Calculated properties

DFT-HSE06 predicts that monoclinic BaMgN₄ [C2, monoclinic] has an average volume per atom of 15.6 A^3/atom.